Simulation summary

| Compound | Functional | Remark | Result |
|---|---|---|---|
| 1H-WSe2 monolayer (free-standing) with two nearest-possible Se vacancies on opposite faces, plus one B atom | transition-state theory on r2SCAN+rVV10 | not checked against measurements; bonds of the sheet break open; only between two bound sites, not for getting free; leaving the opening costs more; rough, by a factor of ten or more; no tunnelling | log10 of the rate constant in s⁻¹ for crossing the barrier through the sheet from the landing site at 25 °C 5.3; log10 ν₀ for crossing through the sheet from the landing site, 25 °C (ν₀ in s⁻¹) 12.9; log10 of the rate constant in s⁻¹ for crossing the barrier through the sheet from the landing site at 400 °C 9.6; log10 ν₀ for crossing through the sheet from the landing site, 400 °C (ν₀ in s⁻¹) 12.9 |
| free-standing graphene sheet with one F atom on it and a V_6 pore (one missing hexagon) whose 6 edge atoms are replaced by O | transition-state theory on rev-vdW-DF2 on r2SCAN+rVV10 geometries | not checked against measurements; an electronic state is unsure; rough, by a factor of ten or more; no tunnelling | log10 of the rate constant in s⁻¹ for crossing the barrier through the sheet from the landing site at 25 °C -14.0; log10 of the rate constant in s⁻¹ for crossing the barrier through the sheet from the landing site at 400 °C 1.4 |